With BEEF-vdW on rev-vdW-DF2 geometries, we obtain for an ordered monolayer of the thiol C4H10S (R-SH → RS* + H*, R = butyl, H* on a surface anion) on bare rutile TiO2(110) (3.49 molecules per nm², 2 per cell) (remark: this kind of calculation missed its lab check; sensitive to the slab's thickness; such changes were mostly too negative; protons moved, so the layer isn't quite the equation's product) a work function change upon coating (vacuum level shift, no band bending) of -1.21 eV.
Calculations on an ordered monolayer of the phosphonic acid C8H19O3P (R-PO(OH)2 → RPO3H* + ½ H2, R = octyl) on clean Cu(100) single-crystal surface (4.51 molecules per nm², 2 per cell) with rev-vdW-DF2 (remark: this kind of calculation missed its lab check; such changes were mostly too negative) yield a change in work function after coating (Δφ) of -0.85 eV.
Calculations on an ordered monolayer of the alkyne C8H6 (R-C≡CH → RCC* + ½ H2, R = phenyl) on bare Ru(0001) (3.97 molecules per nm², 2 per cell) with BEEF-vdW on rev-vdW-DF2 geometries (remark: this kind of calculation missed its lab check; such changes were mostly too negative) yield a change in work function after coating (Δφ) of -1.06 eV.
With BEEF-vdW on rev-vdW-DF2 geometries, we obtain for an ordered monolayer of the alcohol C10H5F17O (R-OH → RO* + H*, R = 1H,1H,2H,2H-perfluorodecyl, H* on a surface anion) on unmodified HfO2(-111) in the monoclinic phase (2.29 molecules per nm², 1 per cell) (remark: this kind of calculation missed its lab check; such changes were mostly too negative) a work function change upon coating (vacuum level shift, no band bending) of -1.14 eV.
With BEEF-vdW on rev-vdW-DF2 geometries, we obtain for an ordered monolayer of the alcohol C18H38O (R-OH → RO* + H*, R = octadecyl, H* on a surface anion) on clean α-Al2O3(0001) surface (2.56 molecules per nm², 1 per cell) (remark: this kind of calculation missed its lab check; such changes were mostly too negative) a work function change upon coating (vacuum level shift, no band bending) of 0.39 eV.
With rev-vdW-DF2, we obtain for an ordered monolayer of the alkyne C8H6 (R-C≡CH → RCC* + ½ H2, R = phenyl) on bare Mo(110) (3.58 molecules per nm², 1 per cell) (remark: this kind of calculation missed its lab check; such changes were mostly too negative) a change in work function after coating (Δφ) of -0.73 eV.
Calculations on an ordered monolayer of the carboxylic acid C12H24O2 (R-COOH → RCOO* + ½ H2, R = undecyl) on clean W(110) single-crystal surface (3.54 molecules per nm², 1 per cell) with r2SCAN+rVV10 on rev-vdW-DF2 geometries (remark: this kind of calculation missed its lab check; such changes were mostly too negative; a carboxylate has bent over, and binds through its carbon too) yield a change in work function after coating (Δφ) of -1.18 eV.
With r2SCAN+rVV10 on rev-vdW-DF2 geometries, we obtain for an ordered monolayer of the thiol C12H26S (R-SH → RS* + H*, R = dodecyl, H* on a surface anion) on unmodified WO3(001) in the monoclinic phase (1.84 molecules per nm², 1 per cell) (remark: this kind of calculation missed its lab check; such changes were mostly too negative; protons moved, so the layer isn't quite the equation's product) a work function change upon coating (vacuum level shift, no band bending) of -1.21 eV.
With optB88-vdW on rev-vdW-DF2 geometries, we obtain for an ordered monolayer of the phosphonic acid C12H27O3P (R-PO(OH)2 → RPO3* + H2, R = dodecyl) on clean Au(111) single-crystal surface (4.58 molecules per nm², 1 per cell) (remark: this kind of calculation missed its lab check; such changes were mostly too negative; noisy by about 0.05 eV; without the herringbone reconstruction) a change in work function after coating (Δφ) of 0.03 eV.
With BEEF-vdW on rev-vdW-DF2 geometries, we obtain for an ordered monolayer of the alkene C10H20 (Si-H* + R-CH=CH2 → Si-CH2CH2R*, R = octyl) on Si(100)-(2×1), with one H on each dimer atom (3.38 molecules per nm², 2 per cell) (remark: this kind of calculation missed its lab check; such changes were mostly too negative) a work function change upon coating (vacuum level shift, no band bending) of -0.71 eV.